- gaseous SeS2⁺, doublet, rearranged, cation of: selenium disulfide: ωB97X-D3(BJ) harmonic frequency ω_1 (of 3 modes, lowest first) 278 1/cm, harmonic frequency ω_2 (of 3 modes, lowest first) 422 1/cm, harmonic frequency ω_3 (of 3 modes, lowest first) 699 1/cm
- H at an interstitial site in amorphous In-Ga-Zn oxide (In:Ga:Zn = 4:2:3 at. ratio), E_F = E_CBM, μ = ½E(H₂): HSE06 (relaxed in HSE06) (remark: a learned potential made the glass; not checked against measurements) σ_Ef at the most stable site, over samples, q = +1 0.14 eV, standard deviation across samples of the formation energy at the most stable site in charge state -1 (hydride only for charge -1) 0.38 eV
- substrate-free film with 6 layers of cations cut parallel to (100) from a theta-phase Al₂O₃ crystal (C2/m), indexed on a 11.8 × 2.9 × 5.6 Å cell, 2×1 cell, with 2 × (O replaced by 2 F) on each face per 33 Å² cell: one-shot HSE06 on r²SCAN+rVV10 orbitals and geometries (remark: not checked against measurements; the k-mesh can miss a band edge) electron affinity from the bulk CBM, averaged over both surfaces 3.17 eV
- Si₂₇C₁₈O₄₅H₅₄ model of organosilicate glass (SiCOH) with a methyl-to-silicon ratio of 2:3, one triplet O2 molecule, bottleneck of one cell, d(center–nearest atom) = 1.75 Å in the unperturbed host, guest–host d_min = 2.57 Å for O···H: r²SCAN+rVV10 (remark: not checked against measurements; the glass is a bond-switching model; the search can miss sites where the gas takes an electron or reacts; what the saddle joins is unconfirmed; the top is approximate, as no saddle converged) permeation energy barrier ΔE_perm (top of the easiest pathway through the glass, with the free gas as zero) -0.06 eV, E_a for diffusion (highest transition state on the easiest route through the glass vs. the most stable site) 0.23 eV, zero-point energy correction to the permeation barrier 0.02 eV
- substrate-free ZrO₂ film 5 cation layers thick, cut parallel to the (111) plane of the monoclinic P21/c crystal, surface loading of 1 HF for every 49 Å² of each face: r²SCAN+rVV10 (remark: not checked against measurements) average cation Bader charge in cation layer 1 from the surface (averaged over both surfaces) 2.66 e, average cation Bader charge in cation layer 2 from the surface (averaged over both surfaces) 2.67 e, average cation Bader charge in cation layer 3 from the surface (averaged over both surfaces) 2.67 e
- a-Ga₂O₃, Ga atom (bonded to 4 O; 3.66 Å from the defect) at interstitial H (charge -1; as a hydroxyl; nearest metals Ga at 2.4 Å, Ga at 2.7 Å, Ga at 3.6 Å, Ga at 3.7 Å and Ga at 3.7 Å): LAK on r²SCAN geometries (remark: such values missed their lab check; a learned potential made the glass; metals trap two of the electrons, and in HSE06 such forms are almost never as stable as charge +1) ⁷¹Ga quadrupolar coupling constant C_Q -23.1 MHz
- diamond-cubic germanium (Fd3̄m, no. 227), N-vacancy complex (Va_{Ge}–N_{Ge}), N↑ − N↓ equivalent to 1 μB at q = -2 and 0 μB at q = -3: DD-r²SCAN (remark: other motions may carry the capture; depends on the cell's size; such barriers missed their lab check, and real ones can be far lower) Marcus-theory energy barrier to hole capture, initial charge -3 0.79 eV
- gaseous C5F12⁺, doublet, cation of: perfluoropentane: ωB97X-D3(BJ) lowest spin population on an individual carbon atom from Hirshfeld analysis 0.05, maximum Hirshfeld atomic spin population for C 0.15
- nickeline (NiAs) (P63/mmc), (10-10) top surface, current in that plane and perpendicular to [-12-10], single crystal with fully diffuse surfaces: r²SCAN + a Boltzmann size-effect model (remark: not checked against measurements; its bulk resistivity comes from a calculation that missed its lab check; the lattice has imaginary phonons at 295 K in one or more functionals) resistivity at 295 K for a film thickness of 5 nm 22.1 μΩ-cm, resistivity at 295 K for a film thickness of 10 nm 18.0 μΩ-cm, resistivity at 295 K for a film thickness of 20 nm 15.8 μΩ-cm
- an extra C atom in amorphous TaN, in one cell, at the most stable site, with nearby atoms Ta 2.15, Ta 2.17, Ta 2.18, Ta 2.20, Ta 2.22, Ta 2.35 Å away, without zero-point energy: DFT (r2SCAN) (remark: not checked against measurements; a learned potential made the glass) solution energy at the most stable site (per atom, from diamond) -0.71 eV
- melt-quenched amorphous InGaZnO₄ (quench rate 3 K/ps), O atom (bonded to 1 In, 1 Ga and 1 Zn; 3.23 Å from the defect) at interstitial H (charge -1; as H on metal; nearest metals Ga at 1.7 Å, Zn at 1.9 Å, Ga at 2.4 Å, Ga at 2.6 Å and Ga at 3.2 Å): DFT (r2SCAN) (remark: such values missed their lab check; a learned potential made the glass; usually not the lowest form at this charge) ¹⁷O C_Q 5.63 MHz, quadrupolar asymmetry 0.55
- O vacancy near the interface between amorphous HfO₂ and monolayer WSe₂, HfO₂ on top, 1.5 Å inside amorphous HfO₂ from interface 2, site coordinated by 3 Hf, Fermi level at the valence band maximum of single-layer WSe₂, relative to O₂ molecules: HSE06+D3(BJ) (remark: one site in one model; a nearby site is lower; a lower state of another sort isn't counted; a lower structure may be missing; not checked against measurements) formation energy for a defect charge of +2 2.96 eV
- zinc telluride (F4̄3m, no. 216), γ-line for a rigid shift of 1/2[110] on the (001) plane, slip between atomic layers separated by 1.53 Å: DFT (r2SCAN) magnitude of the slip vector 4.324 Å
- amorphous Si2N2O, one H2 molecule, at one cell's lowest site, centred 2.46 Å from the nearest atom of the undisturbed glass, closest contact H to O 2.21 Å, at rest: r²SCAN+rVV10 (remark: a learned potential made the glass) highest harmonic frequency of the guest (host atoms fixed) 4330 1/cm, 2nd highest harmonic frequency of the guest (host atoms fixed) 580 1/cm, 3rd largest harmonic wavenumber of the guest species with the host immobilized 520 1/cm, 4th highest harmonic frequency from the guest-only partial Hessian 450 1/cm, 5th highest harmonic frequency from the guest-only partial Hessian 340 1/cm, 6th highest harmonic frequency from the guest-only partial Hessian 200 1/cm
- isolated Be⁰–La⁰ atom pair, lowest electronic state identified: scalar-relativistic r²SCAN relative energy E_rel of the second-lowest vs. the lowest electronic configuration found at 1.1 Å 0.52 eV, relative energy E_rel of the second-lowest vs. the lowest electronic configuration found at 1.2 Å 0.43 eV, relative energy E_rel of the second-lowest vs. the lowest electronic configuration found at 1.3 Å 0.37 eV, relative energy E_rel of the second-lowest vs. the lowest electronic configuration found at 1.4 Å 0.32 eV, relative energy E_rel of the second-lowest vs. the lowest electronic configuration found at 1.5 Å 0.24 eV, relative energy E_rel of the second-lowest vs. the lowest electronic configuration found at 1.6 Å 0.10 eV
- amorphous SiO₂ with 4.1 OH/nm², pentakis(dimethylamido)tantalum adsorbed, 1.45 nm² surface unit cell, gas-phase pressure of 10 Pa: transition-state theory on r²SCAN+rVV10 (remark: not checked against measurements; one patch of a glass that a learned potential made; the slab has a lower form) log10 of the equilibrium fractional coverage by the intact molecule at 250 °C, ignoring reactions -4.4